[r²SCAN] Cs₂VSe₃ [Cmcm, No. 63]: calculated direct band gap = 1.03 eV
[HSE] Ag₂HgSiTe₄ [I-42m, No. 121]: calculated direct band gap = 0.64 eV
[HSE] Rb2AgVCl6 [P-3m1]: calculated direct band gap = 2.79 eV, ρ_calc = 3.05 g/cc, E_hull (compound itself excluded from the hull) = 11 meV/atom
[HSE] β-ZnC₂O₄: calculated direct band gap = 5.20 eV
[HSE] Na₃FeO₃ [P2₁/c, No. 14]: calculated direct band gap = 3.85 eV
[HSE] monoclinic Zn₃(BO₃)₂: calculated direct band gap = 4.98 eV
[HSE] BaLa2Sc2O7 [P42/mnm]: calculated direct band gap = 5.36 eV, ρ_calc = 5.88 g/cc, E_hull (compound itself excluded from the hull) = -20 meV/atom
[HSE] Sc₂TiO₅ [Cmc2₁, No. 36]: calculated direct band gap = 5.02 eV